Simulation summary

compound; symmetry; system; theory; result
Hf2TiGeO8; P2; -0.75% uniaxial strain parallel to [001]; PBEsol; V/N 12 Å³ per atom
HfFeB; P-62m; -; MACE-MPA-0 (machine-learned potential); ΔEf -0.6 eV atom⁻¹